With DFT (r2SCAN), we obtain for sulfur substituting for phosphorus (S_{P}) in monoclinic CoPSe (P2_1/c) (1 in 8) a lattice constant a of 5.804 Å, a lattice constant b of 5.578 Å, a lattice constant c of 5.748 Å, a mean distance from the doped site to its 4 nearest neighbours of 2.273 Å and a change in volume per atom of 0.593 %. With DFT (LDA), we obtain for a sheet of WReSe3S (remark: doubtful: it includes the strain energy of another functional's geometry) an energy of mixing from WReS4 and WReSe4 as such sheets of 8.794 meV/atom. Calculations on Ga substituting for B (site 1 of 3) in YB4 (P4/mbm) (1 in 32) with DFT-PBEsol yield a substitution energy of 4.82 eV. With mBEEF, we obtain for Sb substituting for Nb (site 2 of 2) in HfNb2V3N6 (P3m1) (1 in 8) a density of states within about 0.4 eV of the Fermi level of 0.385 states/eV per atom. With MACE-MPA-0 (machine-learned potential), we obtain for orthorhombic Cu2HgSnSe2S2 (Fmm2) a volume of 23.7 Å³/atom. With DFT-PBEsol, we obtain for rhombohedral Pd3AuSn6 (R-3m) a bulk modulus of 97 GPa. With v2-sregTM, we obtain for iridium substituting for platinum (Ir_{Pt}) (14-fold site) in monoclinic Fe3Co3Pt2Ni2 (Pm) (1 in 6) a density of states within about 0.4 eV of the Fermi level of 0.792 states/eV per atom, a spin polarisation near the Fermi level of -50.27 %, a net spin moment of the cell of 48.18 μB and a largest spin moment on one atom of 2.849 μB. Calculations on the (001) surface of FeGeO3 clinopyroxene (C2/c) (7.5 Å film) with DFT (r2SCAN) (remark: doubtful: the run may have ended in a false, metastable or unconverged electronic or spin state) yield a work function of 4.62 eV. With DFT-PBEsol, we obtain for the neutral gold vacancy (V_{Au}) in hexagonal Ba4Rh2AuZn (P-6m2) (32-atom cell) a density of states within about 0.4 eV of the Fermi level of 0.741 states/eV per atom. Calculations on a neutral Ti-on-Ga antisite (site 3 of 4) in Sc2TiGa9 (P4/mmm) (24-atom cell) with r2SCAN+rVV10 yield a density of states within about 0.4 eV of the Fermi level of 0.455 states/eV per atom. Calculations on a neutral oxygen interstitial (O_{i}) in cubic Li3BaNb4O12 (Im-3) (40-atom cell, from the pure elements) with DFT-PBEsol yield a formation energy of -0.82 eV. Calculations on tetragonal Ba4Se3Te (I4/mmm) with TASK yield a hole mass (harmonic mean over directions) of 0.556 m_e.